Simulation summary

Task: estimate the DFT-PBEsol result for molybdenum aluminum boride (MoAlB4) (P6/mmm, no. 191).
Answer: formation energy -0.21 eV atom⁻¹

Task: estimate the PET-OMat-S (machine-learned potential) result for tungsten vanadium tantalum carbide (WV2TaC4) (R3m, no. 160).
Answer: formation energy -0.32 eV atom⁻¹

Q: What does DFT-HSE06 give for the Zr-In compound Zr5In (P-62m, no. 189)?
A: The formation energy is -0.13 eV atom⁻¹.

Task: estimate the DFT-HSE06 result for Ti4CoIrAl4 (P-1).
Answer: formation energy -0.54 eV atom⁻¹

Q: What does DFT-r2SCAN give for Ga2AlB3N2As4 (Cm, no. 8)?
A: The formation energy is -0.19 eV atom⁻¹.

Task: estimate the DFT-PBEsol result for indium aluminum gallium arsenide (InAlGa2As4) (Amm2, no. 38).
Answer: formation energy -0.29 eV atom⁻¹

Q: What does HSE06+D3(BJ) give for Hf2TaWS4Se4 (C2/m, no. 12)?
A: The formation energy is -1.15 eV atom⁻¹.

Q: What does PET-MAD-S 1.6 (machine-learned potential) give for the Y-Zn-Al compound YZn3Al4 (P4/mmm, no. 123)?
A: The formation energy is -0.28 eV atom⁻¹.